DFT results

| crystal | symmetry | functional | E_f [eV/atom] |
|---|---|---|---|
| CaMgZn2O4 | I-42m | DFT (r2SCAN) | -2.25 |